DFT results

An O atom (neighbours Zn at 1.93 Å (which has 3 O), In at 2.11 Å (5 O), In at 2.14 Å (5 O); 3.42 Å from the defect) at an O vacancy (charge +2; the missing O was bonded to 2 Ga and 1 Zn; nearest metals Ga at 2.2 Å, Zn at 2.3 Å, Ga at 2.6 Å, Zn at 3.0 Å and Ga at 3.3 Å) in a-InGaZnO4 (low density, 5.24 g/cc) was studied in LAK on r2SCAN geometries (remark: such values missed their lab check; a learned potential made the glass; the structure isn't a minimum in HSE06; includes a lasting rearrangement of the glass), where its quadrupole coupling C_Q of ¹⁷O equals 4.77 MHz and its field-gradient asymmetry η equals 0.25.